Simulation summary

AgS2O6F2 (P21/c), (100) surface, ending in O over SOF, from the bulk band edges / r²SCAN / electron affinity 7.87 eV
BaSm2S4(1 0 0) surface (Pnma), terminated by Ba over S, from the bulk band edges / r²SCAN+rVV10 (remark: 4f levels left out) / electron affinity 2.54 eV
CaMg3(CO3)4 (R32), (10-11) surface, ending in O over O and Mg, from the bulk band edges / r²SCAN / electron affinity 1.46 eV
cinnabar-type HgO(10-10) surface, terminated by O over Hg, from the bulk band edges / r²SCAN+rVV10 / electron affinity 5.04 eV
Cs2SrV4O12(1 0 0) surface (P4/mmm), terminated by half a layer of CsSr over 4 O, from the bulk band edges / HSE / electron affinity 1.34 eV
Ca3La2Si4(0 1 0) surface (P21/c), terminated by CaLa over Si, from the bulk band edges / HSE / electron affinity 2.22 eV
Mg3Fe2O7(1 0 0) surface (Cmc21), terminated by O over Fe, O and Mg, from the bulk band edges / r²SCAN+U / electron affinity 6.15 eV
inverse trirutile Cr2WO6(1 1 0) surface (P42/mnm), terminated by O (out of 3 O) over 2 O (out of 3 O) and Cr4W2O6, from the bulk band edges / r²SCAN+U / electron affinity 5.28 eV
FeSbO2F2(3 0 1) surface (C2/c), terminated by FeSbO2F2 over FeSbO2F2, from the bulk band edges / r²SCAN+U / electron affinity 5.49 eV
CaSb2O4 (C2/m), (60-1) surface, ending in half a plane of Sb over O, O, O, half a plane of Sb, Ca, half a plane of Sb, O, O, O, O, O, half a plane of Sb and Ca, from the bulk band edges / r²SCAN+rVV10 / electron affinity 2.35 eV
Zr2FePdBi2(1 1 0) surface (I-42d), terminated by Zr2FePdBi2 over Zr2FePdBi2, from the bulk band edges / r²SCAN / electron affinity 3.25 eV
barite (BaSO4), (1 0 0) surface, terminated by O (out of 3 O) over S, 2 O (out of 3 O), BaO, BaO and 3 O, from the bulk band edges / HSE / electron affinity 1.44 eV
cubic BaSnO3(1 1 0) surface (Pm-3m), terminated by half a layer of O over BaSnO, from the bulk band edges / HSE / electron affinity 5.03 eV; vs experiment: BaSnO3 (Pm-3m): electron affinity = 3.91 eV
MgZn3O4 (Cm), (10-1) surface, ending in MgZnO2 over Zn2O2, from the bulk band edges / HSE / electron affinity 3.46 eV
Ni(O2)2F2 (Pca21), (010) surface, ending in half a plane of O over O, F, Ni, O, OF, OF, O, Ni, F, O, 2 O and O, from the bulk band edges / HSE / electron affinity 5.04 eV
GaTi2V2Se8(1 1 0) surface (Imm2), terminated by 4 Se over TiV, from the bulk band edges / r²SCAN / electron affinity 5.25 eV
Mg3Sb2(0001) surface (P-3m1), terminated by half a layer of Mg over Sb, from the bulk band edges / HSE / electron affinity 3.17 eV; vs experiment: Mg3Sb2 (P-3m1): electron affinity = 3 eV
tetragonal YOF(0 0 1) surface (P4/nmm), terminated by half a layer of F over Y, from the bulk band edges / r²SCAN / electron affinity 1.61 eV
Ba2CaWO6 (I4/m), (110) surface, ending in O over 2 Ba, from the bulk band edges / HSE / electron affinity 0.81 eV
stannite Cu2ZnSiTe4(1 0 1) surface, terminated by half a layer of Zn over Te, from the bulk band edges / r²SCAN+rVV10 / electron affinity 4.33 eV
BaB2O4 (R-3c), (10-17) surface, ending in O over O (out of BO), B, BaO2, B (out of BO) and 2 O, from the bulk band edges / HSE / electron affinity 1.41 eV
Sr2InTaO6 (P21/c), (001) surface, ending in O over 2 Sr, from the bulk band edges / r²SCAN / electron affinity -0.26 eV
Cd2OS(3 0 -1) surface (Cm), terminated by OS (out of CdO2S2) over 2 Cd, from the bulk band edges / r²SCAN / electron affinity 5.53 eV
fluorite-type PbF2(1 1 0) surface, terminated by PbF2 over PbF2, from the bulk band edges / HSE / electron affinity 1.31 eV
Ba5Bi3(0001) surface (P63/mcm), terminated by half a layer of Ba over Ba3Bi3, from the bulk band edges / r²SCAN+rVV10 / electron affinity 2.03 eV
GaAl3As4 (P-43m), (100) surface, ending in Ga (out of GaAl) over 2 As, from the bulk band edges / HSE / electron affinity 3.50 eV
HfZrO4(0 0 1) surface (I41/a), terminated by 2 O over HfZr, from the bulk band edges / HSE / electron affinity 3.01 eV
Zn2InSbO6(11-20) surface (R3), terminated by 2 O over O, from the bulk band edges / r²SCAN / electron affinity 5.69 eV
Ag2Ga2Se3S(0 0 1) surface (C2), terminated by Se over Ga, from the bulk band edges / HSE / electron affinity 4.56 eV
SnBrCl(1 0 1) surface (Pnma), terminated by 2 Br over Sn, from the bulk band edges / r²SCAN+rVV10 / electron affinity 3.67 eV
Gd2Si2O7 (P-1), (001) surface, ending in O over O and O, from the bulk band edges / r²SCAN / electron affinity 2.76 eV
TlTbS2 (R-3m), (10-14) surface, ending in S over TlTb, from the bulk band edges / r²SCAN+rVV10 (remark: 4f levels left out) / electron affinity 2.58 eV